{"compound": "gas-phase protolysis Ni(CH2CHCH2)Cp + CH3C(O)OH → Ni(CH3C(O)O)Cp + CH3CHCH2", "method": "transition-state theory with Eckart tunneling on ωB97M-V//ωB97X-D3(BJ)", "remark": "this method missed its lab check on rates; needs a change of spin, so may be far slower; another path, which needs no crossing of spins, may set the rate", "log10 of the high-pressure-limit rate constant (cm³ molecule⁻¹ s⁻¹) for the triplet pathway at 100 °C": -17.9, "log10 of the high-pressure-limit rate constant (cm³ molecule⁻¹ s⁻¹) for the triplet pathway at 200 °C": -17.2, "log10 of the high-pressure-limit rate constant (cm³ molecule⁻¹ s⁻¹) for the triplet pathway at 300 °C": -16.6, "log10 of the high-pressure-limit rate constant (cm³ molecule⁻¹ s⁻¹) for the triplet pathway at 400 °C": -16.1}
{"compound": "SiH4 adsorbed on Ru/Si-terminated CsCl-type RuSi(110) precovered with 6.2 CO per nm²", "system": "0.97 nm² cell", "method": "rev-vdW-DF2", "remark": "it may split as it lands", "smallest bond length between Si of the adsorbate and Ru of the surface [angstrom]": 2.50, "smallest bond length between H of the adsorbate and Ru of the surface [angstrom]": 1.71, "longest Si-H bond length in the adsorbate [angstrom]": 1.72}
{"compound": "a single Zn adatom at a close-packed step of Ta(110)", "method": "DFT-PBEsol", "dNN(Ta) at the step foot [angstrom]": 2.59, "Bader charge at the step's foot [e]": -0.31, "unsigned Hirshfeld atomic spin moment at the foot of the step [Bohr magnetons]": 0.00}
{"compound": "HfO₂:Mg (Pca2₁, 6.25% cation-site substitution, 3.12% of O sites vacant for charge balance)", "system": "(001) film at -2% biaxial strain, one quasi-random Hf30Mg2O62 cell, uniform polarization reversal through the tetragonal structure", "method": "DFT (LDA)", "remark": "not checked against measurements; the tetragonal structure is distorted", "polarization reversal barrier [meV per formula unit]": 39.2, "energy difference between the reversed and initial states at fixed dopant positions [meV per formula unit]": 9.0, "spontaneous polarisation along c, taken as half the switched charge [μC/cm2]": 52.2}
{"compound": "adsorbed SiH₄ reacting with adsorbed I to give adsorbed SiH₃ plus adsorbed HI on the Si-terminated (101̄2) surface of NbSi₂ precovered with 5.2 I per nm²", "system": "1.53 nm² cell", "method": "harmonic transition-state theory on rev-vdW-DF2", "remark": "this method missed its lab check on clean surfaces' barriers; the layer rearranges into a higher form than its reference, and a lower one may exist; the barrier may be too high, as the path starts above the reactants' lowest state", "base-10 logarithm of the per-site forward rate constant in s⁻¹ at 200 °C and unit coverages": -10.7, "base-10 logarithm of the per-site forward rate constant in s⁻¹ at 300 °C and unit coverages": -6.6, "base-10 logarithm of the per-site forward rate constant in s⁻¹ at 400 °C and unit coverages": -3.6}
{"compound": "C on O's site with added H near the interface of amorphous Al2O3 on amorphous InGaZnO4", "system": "3.5 Å into the amorphous InGaZnO4 from interface 2", "method": "DFT-HSE06", "remark": "one site in one model; a nearby site is lower; a lower state of another sort isn't counted; includes a wider rearrangement of the stack; an unsure charge correction; not checked against measurements", "H binding energy at fixed charge state q = +4 (free-atom reference, positive = bound) [eV]": 1.11}
{"compound": "ZrB₂", "space_group": "P6/mmm", "system": "Ge substituting for B (Ge_B)", "method": "DFT-r2SCAN", "remark": "not checked against measurements; may not be converged with the cell's size", "Ge impurity formation energy, referenced to bulk Ge and bulk B [eV]": 3.22}
{"compound": "cation-deficient rocksalt Zn₀.₆₇Mg₀.₃₃O with 12.5% Sc and 6.25% compensating vacancies on the cation sublattice", "system": "stress-free, one quasi-random Zn23Mg16Sc6O48 cell", "method": "HSE06 on r²SCAN+rVV10 geometries", "remark": "not checked against measurements", "highest occupied level relative to that of the wurtzite phase, aligned at the anions [eV]": -0.20, "conduction band edge position relative to the wurtzite conduction band edge, aligned at the anions [eV]": 0.72}
{"compound": "a bilayer of GaSe-type Ga2SSe (Se-Ga-Ga-S from the bottom) on GaSe sliding from AbbA BccB to AbbA CaaC stacking", "system": "sites lettered from the bottom, anions in capitals, strained to a common lattice", "method": "rev-vdW-DF2", "remark": "not checked against measurements", "lattice const. [angstrom]": 3.736, "change in the electrostatic potential rise from the vacuum below to the vacuum above [mV]": 49.7, "switchable out-of-plane polarization P_2D (half the absolute change in dipole per area) [pC/m]": 0.220}
{"compound": "Sc(Me-amd)Cp2 adsorbed on Al/Sc-terminated Al3Sc(111) precovered with 2.5 CH3CH(CH2)CH3 per nm²", "system": "2.03 nm² cell, Me-amd: N,N'-dimethylacetamidinate", "method": "rev-vdW-DF2", "smallest bond length between C of the adsorbate and Sc of the surface [angstrom]": 2.54, "longest Sc-N bond length in the adsorbate [angstrom]": 2.17, "longest C-N bond length in the adsorbate [angstrom]": 1.45, "longest Sc-C bond length in the adsorbate [angstrom]": 2.57, "length of the longest C-C bond within the adsorbed species [angstrom]": 1.50}
{"compound": "tetragonal BaTiO₃", "space_group": "P4mm", "system": "Cd substituting for Ti (Cd_Ti), in the growth that favours it most, with chemical potentials relative to the elements of -1.42 eV for Cd and -8.88 eV for Ti", "method": "r²SCAN with HSE06 band edges", "remark": "the perfect host is probably unstable at 0 K; not checked against measurements", "formation energy in the 0 charge state with the Fermi level at the valence band maximum [eV]": 2.57, "formation energy in the -2 charge state with the Fermi level at the valence band maximum [eV]": 3.42, "E_form (EF at midgap) [eV]": 0.11}
{"compound": "Si(OH)₃–Ge(SiH₃)₃ + H2O (aqueous Si–Ge cleavage, SiGe cluster model)", "system": "3 further explicit waters, in pure water, associative path", "method": "r²SCAN-D4/SMD//B3LYP-D4", "remark": "this method missed its lab check; ωB97M-V's barriers for Ge and SiGe are far above those from measured etch rates", "overall free-energy barrier ΔG‡ (25 °C, largest climb from the reactants or any earlier minimum) [kJ/mol]": 55.1, "log10(k_Eyring/s⁻¹) per bond at 25 °C in pure water": 3.1}
{"compound": "the aqueous cleavage of the Si-O bond of SiH(CH3)2-OSiH3 (a cluster model of a silylated oxide or low-k film) by water", "system": "3 further explicit waters, in pure water, direct path with no adduct", "method": "DLPNO-CCSD(T)/CBS//B3LYP-D4 plus ωB97M-V/SMD solvation", "remark": "this method missed its lab check", "ΔG of the reactant complex vs. separated reactants (25 °C) [kJ/mol]": 26.4, "Gibbs free energy of the transition state (Si–O formation, Si–O cleavage and 4 H transfers) relative to the separated reactants at 25 °C [kJ/mol]": 135.6, "Gibbs free energy of the product complex relative to the separated reactants at 25 °C [kJ/mol]": 33.9}
{"compound": "single-silanol-terminated (101) surface of α-cristobalite SiO₂ with a hydroxyl density of 4.9 nm⁻²", "system": "etch step (*CH2)SiF(CH3)2 + HF(g) → *CH3 + SiF2(CH3)2(g) (HF breaking the last Si-C back bond), 1.63 nm² cell", "method": "HSE06-D3(BJ)//r²SCAN+rVV10 with a CCSD(T) cluster correction", "remark": "r2SCAN+rVV10 missed its lab check on barriers", "Ea (from the adsorbed state) [eV]": 1.78, "ETS (relative to separated reactants) [eV]": 1.49, "reverse barrier from the adsorbed products [eV]": 3.00}
{"compound": "glassy LaAlO₃", "system": "reaction Al-O + CH3OH → Al-OCH3 + H-O of one molecule with one Al-O bond, at the bond with the lowest transition state found", "method": "PBE0-D3(BJ) on r²SCAN+rVV10 geometries", "remark": "barely checked against measurements; a learned potential made the glass; probably about 0.2 eV too low, to judge by coupled cluster on molecules; the search is unsure in glasses with a metal; the molecule may have easier ways to react; the attacked bond doesn't fully break", "barrier height from the molecule's lowest-energy configuration adjacent to the bond [eV]": 0.41}
{"compound": "silicon (100)-(2×1) with a single bromine on each dimer atom", "system": "etch step (*Si)2(*SiBr)SiBr + H(g) → (*Si)(*SiBr)SiHBr + *Si• (H• breaking the Si-Si back bond), 1.18 nm² cell", "method": "HSE06-D3(BJ)//r²SCAN+rVV10 with a CCSD(T) cluster correction", "remark": "this method missed its lab check on barriers; semilocal DFT tends to lower or remove radicals' barriers; the saddle may be that of another motion", "Ea from the adsorbed state [eV]": 0.07, "ETS relative to the separated reactants [eV]": 0.04, "reverse activation energy [eV]": 0.75, "overall activation barrier (maximum energy increase from any state to a subsequent one) [eV]": 0.07}
{"compound": "SiO2 on Si0.75Ge0.25(110) strained to Si", "system": "Si atom (bonded to 3 Si at 2.33 to 2.35 Å; 0.0 Å from the defect's centre; 0.5 Å into the Si0.75Ge0.25 from the interface) at a Si dangling bond (backed by three Si, a centre of the Pb family) (charge -1; 0.5 Å into the Si0.75Ge0.25 from the interface) in a stack", "method": "r²SCAN ΔSCF on HSE06 geometries", "remark": "atoms' shifts narrowly missed their lab check; one small model of the interface; the frozen core made Si's shifts 12% too large in test molecules", "ΔBE(Si 2p) vs. the interior average of defect-free Si₀.₇₅Ge₀.₂₅ [eV]": -1.68}
{"compound": "one adsorbed Mn atom on an Ag(110) substrate", "method": "r²SCAN+rVV10", "remark": "this method missed its lab check on barriers", "adatom migration barrier for hopping in the most favorable direction [eV]": 0.175, "Ed (hopping, second easiest direction) [eV]": 0.960, "exchange-mechanism migration barrier of the adatom at the surface [eV]": 0.180}
{"compound": "elementary step Co(CH₂CHCH₂)(CO)₃* → Co(CO)₃* + CH₂CHCH₂* over the Si termination of CoSi₂(111) in the presence of preadsorbed cobalt (6.1 atoms/nm²)", "system": "1.49 nm² cell", "method": "r²SCAN+rVV10//rev-vdW-DF2", "remark": "the same calculation in rev-vdW-DF2 missed its lab check on clean surfaces' barriers; the barrier may be far too high, as the path may not begin at the reactant's lowest pose; may include the slab's own magnetism; a lower path, on which other bonds change too, may exist; only an estimate, as no saddle converged; it binds differently on the clean surface; the clean surface's value is doubtful", "transition-state energy relative to that on the clean surface, both referenced to the gas phase [eV]": -1.96}
{"compound": "wurtzite GaN", "space_group": "P6₃mc", "system": "Fe substituting for Ga paired with a missing Ga atom (Fe_Ga–v_Ga), in its lowest form at each charge", "method": "DFT-HSE06", "remark": "the spin is unsure; not checked against measurements", "algebraically smallest eigenvalue of Pij, the elastic dipole tensor, in the 0 charge state (positive if the crystal expands) [eV]": 3.5, "intermediate eigenvalue of the elastic dipole tensor in charge state 0 (positive for lattice expansion) [eV]": 4.6, "highest principal component of the elastic dipole tensor, P_max (charge state 0, positive for expansion of the host) [eV]": 5.4}
{"compound": "an N vacancy with added 2 F near the interface of Si3N4 on the polar faces of Al0.25Ga0.75N", "system": "1.4 Å into the Al0.25Ga0.75N from interface 1, the metal face, (0001), of Al0.25Ga0.75N against Si3N4", "method": "HISS", "remark": "one site in one model; not checked against measurements", "passivation energy ΔE_pass w.r.t. molecular F₂ at EF − E_VBM = Eg/2 in Al₀.₂₅Ga₀.₇₅N (< 0 if exothermic) [eV]": -7.68, "passivation reaction energy (negative if exothermic) from 2 HF, releasing H2 (Fermi level at mid-gap of Al0.25Ga0.75N) [eV]": -1.60}
{"compound": "hydroxylated hexagonal La₂O₃(0001) surface with 10.0 OH/nm²", "system": "reaction O-La(iPrCp)2* + H2O → O-La(iPrCp)(OH)* + iPrCpH (co-reactant's ligand exchange; following O-H* + La(iPrCp)3 → O-La(iPrCp)2* + iPrCpH; the grafted La is bonded to one O and two OH of the surface), 1.20 nm² cell", "method": "r²SCAN+rVV10", "d_La-O (new bond, final state) [angstrom]": 2.47}
{"compound": "WSi2", "space_group": "I4/mmm", "system": "Rh on Si's site, rich limits set by the pure elements or spontaneous vacancies, ignoring other compounds", "method": "optB86b-vdW on r²SCAN geometries", "remark": "not checked against measurements; may not be converged with the cell's size", "heat of solution of bulk rhodium at the W-rich limit [eV]": 1.55, "heat of solution of bulk rhodium at the Si-rich limit [eV]": 2.01}
{"compound": "gas-phase abstraction Si(CH3)3(N(CH3)2) + F → Si(CH3)3(N(CH2)(CH3)) + HF", "method": "ωB97M-V on a saddle from the learned potential OrbMol-v2", "remark": "not checked against measurements; DFT didn't confirm this saddle", "electronic energy of the doublet transition state relative to the separated reactants [kJ/mol]": -3.0}